formula & case & functional & remark & result \\
\hline
monoclinic (P21/c) Hf0.5Zr0.5O2 with Ti on 12.5% of the cation sites & clamped to the polar phase's (001) plane at 0% biaxial strain, in its own lowest orientation, one quasi-random Hf14Zr14Ti4O64 cell & DFT-LDA & not checked against measurements & mean static permittivity (at fixed strain) 20.7; static permittivity normal to the film (at fixed strain, with its long axis along the film's normal and its twofold axis in the film's plane) 16.4; mean optical permittivity 5.45; lowest principal static permittivity (at fixed strain) 16.0; middle principal static permittivity (at fixed strain) 22.5; highest principal static permittivity (at fixed strain) 23.5 \\
Si-doped tetragonal ZrO$_{2}$ (P42/nmc) with 18.8% of the cation sites substituted & stress-free, one quasi-random Zr26Si6O64 cell & HSE & the same calculation in r2SCAN+rVV10 missed its lab check; the tetragonal cell is distorted, and is tetragonal only on average & mean static permittivity (at fixed strain) 22.8; lowest principal static permittivity (at fixed strain) 19.4; middle principal static permittivity (at fixed strain) 22.0; highest principal static permittivity (at fixed strain) 27.1 \\
Ge-doped tetragonal Hf$_{0.5}$Zr$_{0.5}$O$_{2}$ (P42/nmc) with 6.25% of the cation sites substituted & clamped to the polar phase's (111) plane at -1% biaxial strain, in its own lowest orientation, one quasi-random Hf15Zr15Ge2O64 cell & r²SCAN & the same calculation in r2SCAN+rVV10 missed its lab check; the tetragonal cell is distorted, and is tetragonal only on average & mean static permittivity (at fixed strain) 30.0; static permittivity normal to the film (at fixed strain, with its fourfold axis at about 55° to the film's normal) 28.3; lowest principal static permittivity (at fixed strain) 19.0; middle principal static permittivity (at fixed strain) 30.7; highest principal static permittivity (at fixed strain) 40.4 \\
polar orthorhombic (Pca21) HfO2 with Y on 6.25% of the cation sites, Sc on 6.25% of the cation sites and compensating vacancies on 3.12% of the O sites & stress-free, one quasi-random Hf28Y2Sc2O62 cell & DFT-LDA & - & mean static permittivity (at fixed strain) 21.3; static permittivity along the long axis a (at fixed strain) 19.0; static permittivity along b (at fixed strain) 22.1; static permittivity along the polar axis c (at fixed strain) 22.9 \\
tetragonal (P42/nmc) Hf0.5Zr0.5O2 with Ce on 9.38% of the cation sites & stress-free, one quasi-random Zr15Hf14Ce3O64 cell & r²SCAN & the same calculation in r2SCAN+rVV10 missed its lab check; functionals disagree widely & mean static permittivity (at fixed strain) 69.6; lowest principal static permittivity (at fixed strain) 20.3; middle principal static permittivity (at fixed strain) 84.6; highest principal static permittivity (at fixed strain) 104.0 \\
t-ZrO$_{2}$:Ba (P42/nmc) with 6.25% Ba on the cation sublattice and 3.12% charge-compensating V_O on the O sublattice & stress-free, one quasi-random Zr30Ba2O62 cell & DFT-LDA & the same calculation in r2SCAN+rVV10 missed its lab check; the tetragonal cell is distorted, and is tetragonal only on average & mean static permittivity (at fixed strain) 38.5; lowest principal static permittivity (at fixed strain) 28.8; middle principal static permittivity (at fixed strain) 40.5; highest principal static permittivity (at fixed strain) 46.1 \\
cadmium-doped ZrO$_{2}$ in the polar Pca2_1 phase, Cd on 9.38% of cation sites with compensating V_O on 4.69% of O sites & stress-free, one quasi-random Zr29Cd3O61 cell & r²SCAN & the polar phase is strongly distorted; linear only in small fields & mean static permittivity (at fixed strain) 31.2; static permittivity along the long axis a (at fixed strain) 24.8; static permittivity along b (at fixed strain) 28.5; static permittivity along the polar axis c (at fixed strain) 40.4 \\
vacancy-compensated Mg-doped Hf$_{0.5}$Zr$_{0.5}$O$_{2}$ (monoclinic, P21/c) with 3.12% Mg on cation sites and 1.56% vacancies on O sites & stress-free, one quasi-random Zr16Hf15MgO63 cell & GGA-PBEsol & - & mean static permittivity (at fixed strain) 19.1; lowest principal static permittivity (at fixed strain) 15.9; middle principal static permittivity (at fixed strain) 19.9; highest principal static permittivity (at fixed strain) 21.6 \\
Ce-doped tetragonal HfO$_{2}$ (P42/nmc) with 12.5% of the cation sites substituted & stress-free, one quasi-random Hf28Ce4O64 cell & GGA-PBEsol & the same calculation in r2SCAN+rVV10 missed its lab check; the tetragonal cell is distorted, and is tetragonal only on average & mean static permittivity (at fixed strain) 28.5; lowest principal static permittivity (at fixed strain) 25.2; middle principal static permittivity (at fixed strain) 29.6; highest principal static permittivity (at fixed strain) 30.6 \\
m-ZrO$_{2}$ (P21/c) with Ge on 12.5% of cation sites, arranged so the dopants fill neighbouring cation planes in turn, the planes normal to the polar phase's b axis & stress-free, Zr28Ge4O64 cell & DFT-LDA & - & mean static permittivity (at fixed strain) 18.9; lowest principal static permittivity (at fixed strain) 16.5; middle principal static permittivity (at fixed strain) 19.4; highest principal static permittivity (at fixed strain) 20.8 \\
(Ga, Nb)-codoped t-ZrO$_{2}$ (P42/nmc) with dopants on 6.25% and 6.25% of cation sites, respectively & stress-free, one quasi-random Zr28Ga2Nb2O64 cell & HSE & the same calculation in r2SCAN+rVV10 missed its lab check; the tetragonal cell is distorted, and is tetragonal only on average; the cell is held, and may deform if free & mean static permittivity (at fixed strain) 45.5; lowest principal static permittivity (at fixed strain) 18.0; middle principal static permittivity (at fixed strain) 47.9; highest principal static permittivity (at fixed strain) 70.8 \\
(Gd, Ta)-codoped t-HfO$_{2}$ (P42/nmc) with dopants on 12.5% and 12.5% of cation sites, respectively & stress-free, one quasi-random Hf24Gd4Ta4O64 cell & HSE & the same calculation in r2SCAN+rVV10 missed its lab check; the tetragonal cell is distorted, and is tetragonal only on average & mean static permittivity (at fixed strain) 31.9; lowest principal static permittivity (at fixed strain) 26.1; middle principal static permittivity (at fixed strain) 33.3; highest principal static permittivity (at fixed strain) 36.4 \\
polar o-HfO$_{2}$ (Pca2_1) with a cation sublattice that is 12.5% V and 3.12% vacant, the vacancies compensating the V & stress-free, one quasi-random Hf27V4O64 cell & GGA-PBEsol & - & mean static permittivity (at fixed strain) 27.0; static permittivity along the long axis a (at fixed strain) 23.0; static permittivity along b (at fixed strain) 28.3; static permittivity along the polar axis c (at fixed strain) 29.8 \\
vacancy-compensated La-doped HfO$_{2}$ (monoclinic, P21/c) with 6.25% La on cation sites and 1.56% vacancies on O sites & clamped to the polar phase's (111) plane at +1% biaxial strain, in its own lowest orientation, one quasi-random Hf30La2O63 cell & r2SCAN+rVV10 & not checked against measurements & mean static permittivity (at fixed strain) 19.1; static permittivity normal to the film (at fixed strain, with its long axis at about 55° to the film's normal, its twofold axis at about 55° to the film's normal and the normal within its obtuse angle) 20.4; mean optical permittivity 4.73; lowest principal static permittivity (at fixed strain) 16.7; middle principal static permittivity (at fixed strain) 19.6; highest principal static permittivity (at fixed strain) 21.0 \\
perovskite polymorph of CaHfO$_{3}$ & (001) film at -3% biaxial strain, space group P21/m, pseudocubic axes a ≤ b, single domain at 0 K and fixed strain & DFT-LDA & not checked against measurements & mean static permittivity 28.3; static permittivity normal to the film 32.6; static permittivity along a 17.8; static permittivity along b 34.5; static permittivity along c 32.6 \\
tetragonal Hf$_{0.75}$Zr$_{0.25}$O$_{2}$ in P42/nmc with non-compensating O vacancies at 3.12% of the O sites & stress-free, one quasi-random Hf24Zr8O62 cell & DFT-LDA & the same calculation in r2SCAN+rVV10 missed its lab check; functionals disagree widely & mean static permittivity (at fixed strain) 52.2; lowest principal static permittivity (at fixed strain) 19.1; middle principal static permittivity (at fixed strain) 68.1; highest principal static permittivity (at fixed strain) 69.6 \\
(Sc, V)-codoped t-ZrO$_{2}$ (P42/nmc) with dopants on 9.38% and 9.38% of cation sites, respectively & stress-free, one quasi-random Zr26Sc3V3O64 cell & r²SCAN & the same calculation in r2SCAN+rVV10 missed its lab check; the cell is held, and may deform if free & mean static permittivity (at fixed strain) 44.6; lowest principal static permittivity (at fixed strain) 21.5; middle principal static permittivity (at fixed strain) 50.3; highest principal static permittivity (at fixed strain) 62.0 \\
t-Hf$_{0.5}$Zr$_{0.5}$O$_{2}$:Y (P42/nmc) with 6.25% Y on the cation sublattice and 1.56% charge-compensating V_O on the O sublattice & clamped to the polar phase's (111) plane at +2% biaxial strain, in its own lowest orientation, one quasi-random Hf15Zr15Y2O63 cell & r2SCAN+rVV10 & this method missed its lab check; the tetragonal cell is distorted, and is tetragonal only on average & mean static permittivity (at fixed strain) 35.8; static permittivity normal to the film (at fixed strain, with its fourfold axis at about 55° to the film's normal) 26.2; lowest principal static permittivity (at fixed strain) 19.9; middle principal static permittivity (at fixed strain) 31.1; highest principal static permittivity (at fixed strain) 56.5 \\
Si-doped tetragonal HfO$_{2}$ (P42/nmc) with 6.25% of the cation sites substituted & clamped to the polar phase's (111) plane at +3% biaxial strain, in its own lowest orientation, one quasi-random Hf30Si2O64 cell & r2SCAN+rVV10 & this method missed its lab check; the tetragonal cell is distorted, and is tetragonal only on average & mean static permittivity (at fixed strain) 25.8; static permittivity normal to the film (at fixed strain, with its fourfold axis at about 55° to the film's normal) 22.1; lowest principal static permittivity (at fixed strain) 19.6; middle principal static permittivity (at fixed strain) 24.9; highest principal static permittivity (at fixed strain) 33.0 \\
calcium-doped Hf$_{0.5}$Zr$_{0.5}$O$_{2}$ in the polar Pca2_1 phase, Ca on 6.25% of cation sites with compensating V_O on 3.12% of O sites & (001) film at +2% biaxial strain, one quasi-random Hf15Zr15Ca2O62 cell & GGA-PBEsol & not checked against measurements & mean static permittivity (at fixed strain) 26.3; static permittivity normal to the film (at fixed strain) 27.6; mean optical permittivity 5.16; static permittivity along the long axis a (at fixed strain) 22.7; static permittivity along b (at fixed strain) 28.7; static permittivity along the polar axis c (at fixed strain) 27.6 \\
(La, Nb)-codoped t-Hf$_{0.5}$Zr$_{0.5}$O$_{2}$ (P42/nmc) with dopants on 12.5% and 12.5% of cation sites, respectively & stress-free, one quasi-random Hf12Zr12La4Nb4O64 cell & r²SCAN & the same calculation in r2SCAN+rVV10 missed its lab check; the tetragonal cell is distorted, and is tetragonal only on average & mean static permittivity (at fixed strain) 49.8; lowest principal static permittivity (at fixed strain) 23.7; middle principal static permittivity (at fixed strain) 42.5; highest principal static permittivity (at fixed strain) 83.3 \\
polar orthorhombic (Pca2_1) Hf$_{0.5}$Zr$_{0.5}$O$_{2}$, Mg on 3.12% of cation sites, compensating O vacancies on 1.56% of O sites, uncompensated O vacancies on 3.12% of O sites & stress-free, one quasi-random Zr16Hf15MgO61 cell & r2SCAN+rVV10 & not checked against measurements & mean static permittivity (at fixed strain) 24.0; mean optical permittivity 5.17; static permittivity along the long axis a (at fixed strain) 20.5; static permittivity along b (at fixed strain) 25.3; static permittivity along the polar axis c (at fixed strain) 26.0 \\
rutile-structured TiO$_{2}$ with Ti-site Zr substitution (1 in 8 f.u.) & (110) film at -2% biaxial strain, space group Imm2, the ideal rutile cell's axes a ≤ b, single domain at 0 K and fixed strain & DFT-LDA & the same calculation in r2SCAN+rVV10 missed its lab check; for one orientation of the dopants; the cell is polar, so this may be a frozen ferroelectric's response; undoped rutile TiO2 comes out much too soft & mean static permittivity 91.6; static permittivity normal to the film 113; static permittivity along a 92.3; static permittivity along b 92.3; static permittivity along c 90.2 \\
t-ZrO$_{2}$:Ba (P42/nmc) with 3.12% Ba on the cation sublattice and 1.56% charge-compensating V_O on the O sublattice & clamped to the polar phase's (111) plane at -1% biaxial strain, in its own lowest orientation, one quasi-random Zr31BaO63 cell & r²SCAN & the same calculation in r2SCAN+rVV10 missed its lab check; the tetragonal cell is distorted, and is tetragonal only on average; linear only in small fields & mean static permittivity (at fixed strain) 38.2; static permittivity normal to the film (at fixed strain, with its fourfold axis at about 55° to the film's normal) 39.3; lowest principal static permittivity (at fixed strain) 20.5; middle principal static permittivity (at fixed strain) 46.0; highest principal static permittivity (at fixed strain) 48.2 \\
monoclinic (P21/c) ZrO2 with Fe on 12.5% of the cation sites and compensating vacancies on 3.12% of the O sites & stress-free, one quasi-random Zr28Fe4O62 cell & GGA-PBEsol & - & mean static permittivity (at fixed strain) 22.5; lowest principal static permittivity (at fixed strain) 18.7; middle principal static permittivity (at fixed strain) 23.5; highest principal static permittivity (at fixed strain) 25.2 \\
polar orthorhombic (Pca21) HfO2 with Sc on 12.5% of the cation sites and compensating vacancies on 3.12% of the O sites & (111) film at -2% biaxial strain, one quasi-random Hf28Sc4O62 cell & GGA-PBEsol & not checked against measurements & mean static permittivity (at fixed strain) 22.7; static permittivity normal to the film (at fixed strain) 23.8; mean optical permittivity 5.08; static permittivity along the long axis a (at fixed strain) 19.7; static permittivity along b (at fixed strain) 22.6; static permittivity along the polar axis c (at fixed strain) 25.7 \\
t-HfO$_{2}$:Al (P42/nmc) with 12.5% Al on the cation sublattice and 3.12% charge-compensating V_O on the O sublattice & clamped to the polar phase's (111) plane at -2% biaxial strain, in its own lowest orientation, one quasi-random Hf28Al4O62 cell & r²SCAN & the same calculation in r2SCAN+rVV10 missed its lab check; the tetragonal cell is distorted, and is tetragonal only on average & mean static permittivity (at fixed strain) 24.3; static permittivity normal to the film (at fixed strain, with its fourfold axis at about 55° to the film's normal) 25.0; lowest principal static permittivity (at fixed strain) 17.9; middle principal static permittivity (at fixed strain) 25.4; highest principal static permittivity (at fixed strain) 29.6 \\
tetragonal (P42/nmc) HfO2 with Y on 6.25% of the cation sites, compensating vacancies on 1.56% of the O sites and uncompensated vacancies on 1.56% of the O sites & stress-free, one quasi-random Hf30Y2O62 cell & GGA-PBEsol & the same calculation in r2SCAN+rVV10 missed its lab check; the tetragonal cell is distorted, and is tetragonal only on average; the atoms moved further after the cell was relaxed, which leaves some stress & mean static permittivity (at fixed strain) 34.3; lowest principal static permittivity (at fixed strain) 22.3; middle principal static permittivity (at fixed strain) 38.1; highest principal static permittivity (at fixed strain) 42.7 \\
Gd,F-codoped t-ZrO$_{2}$ (P42/nmc) with 3.12% Gd on the cation sublattice and 1.56% F on the anion sublattice & stress-free, one quasi-random Zr31GdO63F cell & HSE & the same calculation in r2SCAN+rVV10 missed its lab check & mean static permittivity (at fixed strain) 56.1; lowest principal static permittivity (at fixed strain) 18.7; middle principal static permittivity (at fixed strain) 71.1; highest principal static permittivity (at fixed strain) 78.5 \\
TiO$_{2}$ in the anatase structure & (001) film at +0.5% biaxial strain, space group I41/amd, the ideal anatase cell's axes a ≤ b, single domain at 0 K and fixed strain & DFT-LDA & the same calculation in r2SCAN+rVV10 missed its lab check & mean static permittivity 48.6; static permittivity normal to the film 27.3; static permittivity along a 59.3; static permittivity along b 59.3; static permittivity along c 27.3 \\
t-Hf$_{0.5}$Zr$_{0.5}$O$_{2}$:Er (P42/nmc) with 6.25% Er on the cation sublattice and 1.56% charge-compensating V_O on the O sublattice & stress-free, one quasi-random Hf15Zr15Er2O63 cell & GGA-PBEsol & the same calculation in r2SCAN+rVV10 missed its lab check & mean static permittivity (at fixed strain) 49.3; lowest principal static permittivity (at fixed strain) 22.0; middle principal static permittivity (at fixed strain) 57.2; highest principal static permittivity (at fixed strain) 68.7 \\
t-Hf$_{0.5}$Zr$_{0.5}$O$_{2}$:Ca (P42/nmc) with 3.12% Ca on the cation sublattice and 1.56% charge-compensating V_O on the O sublattice & clamped to the polar phase's (111) plane at -2% biaxial strain, in its own lowest orientation, one quasi-random Zr16Hf15CaO63 cell & GGA-PBEsol & the same calculation in r2SCAN+rVV10 missed its lab check; the tetragonal cell is distorted, and is tetragonal only on average & mean static permittivity (at fixed strain) 29.2; static permittivity normal to the film (at fixed strain, with its fourfold axis at about 55° to the film's normal) 29.9; lowest principal static permittivity (at fixed strain) 22.9; middle principal static permittivity (at fixed strain) 31.4; highest principal static permittivity (at fixed strain) 33.2 \\